formula  system  functional  remark  binding energy Eb of the ruthenium 3d5/2 level with respect to the Fermi energy after calibration to one experimental line [eV]  Ru 3d5/2 core-level shift with respect to the substrate line [eV]  Ru 3d5/2 initial-state shift vs. the substrate line [eV]  Ru 3d5/2 core-level shift from the substrate line (final-state part only) [eV]
(0001) face of ruthenium with 25% of its hcp hollows filled by oxygen in a 2×2 superstructure  surface Ru atom (bonded to O and 9 Ru, and to Br of the adsorbate; 1.2 Å below the adsorbate-free surface's top heavy atom; one of 3 alike) beside intact adsorbed HfBr4, coverage 0.99 per nm²  r2SCAN ΔSCF on r2SCAN+rVV10 geometries  its lab check passed, but had no case like this; partly dissociated, with a bond stretched by over 18%; a bond of the surface opens  280.08  0.08  0.18  -0.10